DFT results

Within HISS, interstitial Cl atom in the vicinity of the a-HfO2/a-In3GaZn2O8 interface (d = 0.3 Å into a-In3GaZn2O8 (interface 2), coordination 1 O + 1 Zn for charge +1 and 2 Hf + 1 Zn for charge -1) (remark: one site in one model; a metastable level in HSE06; the glass itself may hold the carrier; includes a wider rearrangement of the stack; not converged with the cell's size; the same calculation in HSE06 missed its lab check) is found to have a (+1/0) charge transition level above the a-In3GaZn2O8 VBM of 2.75 eV.